First-principles data

[GGA-PBEsol] ordered Zn0.75Cd0.25O in Pm-3m (remark: doubtful: the cell and its end members may not have kept one structure): mixing energy relative to CdO and ZnO in the Fm-3m structure = 90.31 meV/atom
[MACE-MPA-0 (machine-learned potential)] ZnCdO2 in P4/mmm: mixing energy relative to CdO and ZnO in the Fm-3m structure = 99.75 meV/atom